{"formula": "CsCl-type YCu (221) surface", "xc": "r2SCAN+rVV10", "surface energy [J/m2]": 1.4}
{"formula": "In4Sn3O12", "sg": "P-1", "case": "S interstitial (S_i)", "xc": "r2SCAN, against HSE06's band edges", "defect's deepest level, from the nearer band edge [eV]": 1.21}
{"formula": "SrSm2S2F4 (001) surface", "sg": "I4/mmm", "xc": "band alignment in G0W0 (on r2SCAN's bands)", "remark": "about 1.6 eV less on a face of like energy; 4f levels left out", "ionisation energy by G0W0 [eV]": 7.79, "electron affinity by G0W0 [eV]": 4.32, "margin for making oxygen at pH 7 by G0W0 [eV]": 2.54}
{"formula": "TlIn5Se7", "sg": "P2_1/m", "xc": "evGW0 from r2SCAN", "least direct gap by evGW0 [eV]": 1.03}
{"formula": "Bi5Al2O12", "sg": "C2/m", "xc": "r2SCAN", "volume [Å³/atom]": 13}
{"formula": "thortveitite-type scandium pyrogermanate", "xc": "HSE06", "calculated least direct gap [eV]": 6.32, "calculated band gap with spin-orbit coupling [eV]": 6.29}
{"formula": "Ti4Cd2N", "sg": "Fd-3m", "case": "(311) surface", "xc": "r2SCAN+rVV10", "surface energy [J/m2]": 1.6}
{"formula": "Pt7Al", "sg": "Fm-3m", "xc": "r2SCAN", "shear modulus [GPa]": 67, "Young's modulus [GPa]": 185}